Task: estimate the transition-state theory on optB88-vdW//r2SCAN+rVV10 result for the reaction C8H20NSi* → CH2* + C7H18NSi* at a full inhibitor layer of butyl(dimethylamino)dimethylsilane (bound by SiMe2(nBu)(NMe2) → SiC8H20N* + ½ H2; 1.9 per nm²) on Ru (0001), bare (in-plane cell area 1.57 nm²) (remark: r2SCAN+rVV10 missed its lab check on layers' densities and losses; with estimated vibrations).
Answer: forward activation energy from the Arrhenius equation at 250 °C 0.32 eV, log10(kf/s⁻¹) at 250 °C 9.6 and log10 of the gross forward rate per site in s⁻¹ at 250 °C, not corrected for the reverse reaction 9.6

Task: estimate the transition-state theory on rev-vdW-DF2//r2SCAN+rVV10 result for the reaction HfCpCl3 → C5H4Cl3Hf* + H* (by C-H scission, on the surface's metal atoms; HfCpCl3 = trichloro(cyclopentadienyl)hafnium) on pristine cubic TaN(100), distorted (A = 1.54 nm², P = 10 Pa) (remark: this method missed its lab check on sticking probabilities; a structure isn't fully relaxed; its electronic state is in doubt; the ideal slab's distortion is peculiar to this cell; with estimated vibrations).
Answer: log₁₀ of the net reaction rate per surface site (s⁻¹) at 150 °C, side reactions ignored 1.2, log₁₀ of the net reaction rate per surface site (s⁻¹) at 250 °C, side reactions ignored 3.3, log₁₀ of the net reaction rate per surface site (s⁻¹) at 350 °C, side reactions ignored 4.0 and log₁₀ of the net reaction rate per surface site (s⁻¹) at 450 °C, side reactions ignored 4.0

Q: What does HSE06-D3(BJ)//r2SCAN+rVV10 give for tetrakis(dimethylamido)hafnium adsorbed on a full inhibitor layer of aniline (bound by aniline → C6H6N* + H*; 2.7 per nm²), less one molecule per cell, on bare noncrystalline Al₂O₃ (in-plane cell area 1.11 nm²) (remark: not checked against measurements; one patch of a glass that a learned potential made)?
A: The energy change on adsorption of the intact molecule (negative if bound) is -1.48 eV.

Task: estimate the transition-state theory on r2SCAN+rVV10 result for the reaction O-H* + Y(MeCp)3 → O-Y(MeCp)2* + MeCpH (Y(MeCp)3 = tris(methylcyclopentadienyl)yttrium) at a full inhibitor layer of (dimethylamino)trimethylsilane (bound by SiMe3(NMe2) + H* → SiC3H9* + C2H7N; 2.8 per nm²) on amorphous SiO₂ with 4.1 OH/nm² (A = 1.45 nm², P = 10 Pa) (remark: not checked against measurements; a product has no bond to the surface, and might desorb; a spectator ligand has slipped on or left its metal; one patch of a glass that a learned potential made; other bonds change too; the slab has a lower form; with estimated vibrations).
Answer: log₁₀ of the net reaction rate per surface site (s⁻¹) at 150 °C, side reactions ignored -31.7, log₁₀ of the net reaction rate per surface site (s⁻¹) at 250 °C, side reactions ignored -26.2 and log₁₀ of the net reaction rate per surface site (s⁻¹) at 350 °C, side reactions ignored -22.4